First-principles data

With PET-OMat-S (machine-learned potential), we obtain for TiSiC₂ (P4̄m2) ((110) plane strained biaxially by +2%, remaining dimensions unchanged) an E(ε) − E(0) of 11.25 meV per atom and a mean in-plane stress (negative in compression) of 7.164 GPa.